DFT results

formula	space group	functional	density of states at the Fermi energy [per eV per atom]
AgIn2Y	P4/mmm, #123	r²SCAN	0.58